Calculated properties

When Au2Bi2Cs3K (No. 6) is calculated with DFT-HSE06, the energy of mixing from Cs2AuBi and K2AuBi in the Cmcm structure is 7.792 meV/atom.